Simulation summary

Task: estimate the PBE result for WMoO6 (Cmm2) (relaxed from Cmm2 form 1) (remark: doubtful).
Answer: direction-averaged hole mass m_h (harmonic mean) 1.817 m_e